Simulation summary

Sr₄Ir₄Ga₂SiGe (No. 107) by HISS+SOC → electronic DOS in a window of about ±0.4 eV centered on the Fermi energy 0.396 states/eV per atom
WTiSeS₃, nanosheet by DFT (LDA) (remark: doubtful) → work function φ 6.04 eV
Sr₅CaO₆ (No. 12) by DFT-HSE06 → E_f -2.82 eV/atom
MgCd₂Sn₃O₆ (No. 99) by r2SCAN+rVV10 → cell volume per atom 16.6 Å³/atom